First-principles data

α-cristobalite SiO2(101) with 4.9 Q3 silanols (single Si-OH) per nm², reaction O-Hf(C5H5)2Me* + H2O → O-Hf(C5H5)2(OH)* + CH4 (co-reactant's ligand exchange; following O-H* + HfCp2Me2 → O-Hf(C5H5)2Me* + CH4; the grafted Hf is bonded to one O of the surface), A = 1.63 nm² per surface cell / RPBE//r2SCAN+rVV10 (remark: not checked against measurements) / adsorption energy before reaction (negative if bound) -0.32 eV / reaction energy (from the separated reactants to the separated products) -1.76 eV / reaction energy (from the separated reactants to the adsorbed products, before desorption) -1.59 eV / desorption energy of the gaseous product -0.17 eV
β-ZrF4(-111) slab, ligand transfer F* + BBr3 → Br* + BFBr2, which hands Br to a top Zr atom (originally bonded to 6 F), surface area of 1.80 nm² per cell / r2SCAN+rVV10 (remark: not checked against measurements) / adsorption energy before reaction (negative if bound) -0.56 eV / reaction energy (from the separated reactants to the separated products) -0.43 eV / reaction energy (from the separated reactants to the adsorbed products, before desorption) -0.93 eV / desorption energy of the gaseous product 0.50 eV